HSE03 run on ordered PbS0.25Se0.5Te0.25(11-20) in R3m, 8.7 Å slab finished: conduction band minimum below the vacuum level = 3.36 eV